Computed values

1. AlCu (space group P-6m2), (11-20) surface, 11.0 Å film: GGA-PBEsol (remark: doubtful: the k-mesh, or the interpolation on it, may be too coarse) surface energy 1.24 J/m2
2. BaF$_{6}$Ge (space group R$\bar{3}$m), (11$\bar{2}$0) surface, 11.2 Å film: PET-OMat-S (machine-learned potential) surface energy 0.22 J/m2
3. β-P$_{2}$W, (0 1 0) surface, 16.7 Å film: PET-OMAD-S (machine-learned potential) surface energy 1.45 J/m2
4. L11 PtPd (space group R-3m), (11-20) surface, 5.6 Å film: LDA (remark: doubtful: it includes the strain energy of another functional's geometry) surface energy 2.61 J/m2
5. rutile O$_{2}$W (space group P4$_{2}$/mnm), (1 0 0) surface, 10.0 Å film: GGA-PBEsol surface energy 1.95 J/m2
6. Ge$_{2}$HfSn (space group R3m), (11$\bar{2}$0) surface, 6.5 Å film: GGA-PBE (remark: doubtful: the cells may differ in a second way, such as a distortion that only some of them made, so their differences needn't come from the stated change) surface energy 0.27 J/m2
7. O$_{5}$TaV (space group Pmn2$_{1}$), (1 0 0) surface, 3.8 Å film: GGA-PBE surface energy 0.45 J/m2
8. Al$_{2}$CTe (space group R3m), (11$\bar{2}$0) surface, 5.5 Å film: GGA-PBEsol (remark: doubtful: it includes the strain energy of another functional's geometry) surface energy 0.82 J/m2
9. half-Heusler LiCdAs (space group F-43m), (110) surface, 11.2 Å film: GGA-PBE surface energy 0.47 J/m2
10. Al$_{3}$AsPSb (space group P3m1), (11$\bar{2}$0) surface, 8.2 Å film: GGA-PBE surface energy 0.58 J/m2
11. chalcopyrite AgGaS2 (space group I-42d), (110) surface, 6.1 Å film: GGA-PBEsol (remark: doubtful: it includes the strain energy of another functional's geometry) surface energy 0.43 J/m2
12. Mo$_{2}$Si$_{6}$W (space group C222), (0 0 1) surface, 13.2 Å film: GGA-PBE (remark: doubtful: it includes the strain energy of another functional's geometry) surface energy 1.93 J/m2